First-principles data

compound & symmetry & system & functional & cubic force at classical thermal amplitudes (% of harmonic) & percentage contribution of four-phonon processes to the scattering of heat-carrying phonons & percentage contribution of tunneling to thermal conductivity \\
\hline
ordered Mg₀.₂₅Hg₀.₂₅Cd₀.₅Se & I4̄2m, No. 121 & T/K = 300 & r²SCAN+rVV10 & 25 & 37 & 8 \\
Ca₃BiTe & Cmce, No. 64 & T/K = 300 & r²SCAN+rVV10 & 19 & 5 & 13 \\
BiMg₂FeO₆ & R3, No. 146 & T/K = 300 & r²SCAN+U & 15 & 3 & 3 \\
ordered BaTe₀.₈Se₀.₂ & Immm, No. 71 & T/K = 300 & r²SCAN+rVV10 & 21 & 17 & 6 \\